SnCdSSe (space group P2/m), -1.6% (001) biaxial strain by PET-OMAD-S (machine-learned potential) → energy relative to the unstrained cell 3.040 meV/atom, mean in-plane stress, positive in tension -1.328 GPa